Co₇P₄ [P6̄m2, no. 187]
functional: r2SCAN
calculated energy gap: 0.00 eV

Tl2UPuSe4 [P2/m]
functional: HSE06
calculated energy gap: 1.26 eV